First-principles data

1. ordered W$_{0.5}$Mo$_{1.5}$N (P$\bar{4}$m2, tetragonal): r2SCAN+SOC density of states within about 0.4 eV of the Fermi level 0.614 states/eV per atom